DFT results

Compound; Symmetry; Case; Method; Remark; Result
Sc4FeCo3; No. 69; -; GAM; -; density of states within about 0.4 eV of the Fermi level 1.017 states/eV per atom
HfZr2MoC4; R3m; Ta substituting for Mo, 1 in 4; PBEsol; -; density of states within about 0.4 eV of the Fermi level 0.260 states/eV per atom
Ba3BiO; No. 221; Ge-on-Bi substitution, sublattice concentration 1/8; LDA; doubtful; density of states within about 0.4 eV of the Fermi level 0.575 states/eV per atom
Y6BiSe5; No. 12; -; PBEsol; -; density of states within about 0.4 eV of the Fermi level 0.462 states/eV per atom
Mg2InBi; No. 59; Hg-on-In substitution, sublattice concentration 1/8; r2SCAN; -; density of states within about 0.4 eV of the Fermi level 0.420 states/eV per atom
Ta4N5; No. 87; Ca-on-Ta substitution, 6.25% Ca-doped; mBEEF; -; density of states within about 0.4 eV of the Fermi level 0.194 states/eV per atom
rock-salt indium arsenide; -; neutral In vacancy, 32-atom simulation cell; HSE06; -; density of states within about 0.4 eV of the Fermi level 0.487 states/eV per atom
La4AsTe7; No. 115; neutral As interstitial, 24-atom simulation cell; EV93; doubtful: the cell's symmetry or starting geometry may have kept it from a lower structure; density of states within about 0.4 eV of the Fermi level 0.340 states/eV per atom
FeIr3; No. 123; Pd-on-Fe substitution, sublattice concentration 1/8; r2SCAN; -; "density of states within about 0.4 eV of the Fermi level 0.953 states/eV per atom; spin polarisation near the Fermi level 4.07 %; largest spin moment on one atom 3.237 μB"
MgPdGa; No. 62; -; r2SCAN; -; density of states within about 0.4 eV of the Fermi level 0.294 states/eV per atom
CsKIn2Pb2; No. 99; -; r2SCAN+rVV10; doubtful; density of states within about 0.4 eV of the Fermi level 0.181 states/eV per atom
Hf2TaNbC4; R-3m; -; r2SCAN; doubtful: the average over energy may be far from the value at the Fermi level itself, and can even change the other way; density of states within about 0.4 eV of the Fermi level 0.272 states/eV per atom
TaNb2WO8; No. 44; -; r2SCAN+D3(BJ); -; density of states within about 0.4 eV of the Fermi level 0.403 states/eV per atom
PtAl3; No. 63; neutral Pt vacancy, 32-atom simulation cell; LAK; -; density of states within about 0.4 eV of the Fermi level 0.265 states/eV per atom
NbVAl6; P4/mmm; -; HISS+SOC; -; density of states within about 0.4 eV of the Fermi level 0.118 states/eV per atom
WMo3; Pm-3n; neutral H interstitial, 32-atom cell; HSE06; -; density of states within about 0.4 eV of the Fermi level 0.416 states/eV per atom